Calculated properties

* triclinic Co₂PtCu₄ (space group P1): EAM (force field) transverse elastic wave velocity in the polycrystal 2.249 km s⁻¹, Debye temperature ΘD from the average sound velocity 332.0 K
* monoclinic CaBiS₂Cl (space group C2/m): PBEsol transverse elastic wave velocity in the polycrystal 1.994 km s⁻¹, Debye temperature ΘD from the average sound velocity 223.9 K
* orthorhombic Ni₂PtAg₅ (space group Cmmm): SevenNet-l3i5 (machine-learned potential) transverse elastic wave velocity in the polycrystal 1.917 km s⁻¹, Debye temperature ΘD from the average sound velocity 255.7 K
* monoclinic BaPbAl₄O₈ (space group Pm): SevenNet-l3i5 (machine-learned potential) transverse elastic wave velocity in the polycrystal 2.887 km s⁻¹, Debye temperature ΘD from the average sound velocity 386.7 K
* MgAlGaSnAs4 (space group I-4): SevenNet-l3i5+D3(BJ) (machine-learned potential) transverse elastic wave velocity in the polycrystal 2.045 km s⁻¹, Debye temperature ΘD from the average sound velocity 233.8 K
* orthorhombic HfTa₂Rh₃Zn₆ (space group Cmm2): PET-MAD-S 1.6 (machine-learned potential) transverse elastic wave velocity in the polycrystal 2.148 km s⁻¹, Debye temperature ΘD from the average sound velocity 290.1 K
* orthorhombic Cu₄InGaAl₂S₈ (space group Amm2): SevenNet-0 (machine-learned potential) transverse elastic wave velocity in the polycrystal 2.605 km s⁻¹, Debye temperature ΘD from the average sound velocity 323.3 K
* cubic Mg₄La₄ZnCd₃In₄ (space group P4̄3m): PBEsol transverse elastic wave velocity in the polycrystal 2.147 km s⁻¹, Debye temperature ΘD from the average sound velocity 244.0 K